Computed values

optPBE-vdW run on Fr2HgF2Cl2 (001) [I4/mmm], t_film = 8.0 Å (remark: doubtful: it includes the strain energy of another functional's geometry) finished: surface energy = 0.14 J/m²
LAK run on Ti3ZrO [Pm-3m] finished: density of states within about 0.4 eV of the Fermi level = 0.747 states/eV per atom
DFT-r2SCAN run on Rh3Ga5 [P-1], gallium-site cadmium (Cd(Ga)) (site 3 of 5), 1/20 substitution finished: substitution energy = 1.06 eV
MACE-MPA-0 (machine-learned potential) run on Ru2RhCo3 [P3m1] finished: bulk modulus = 241 GPa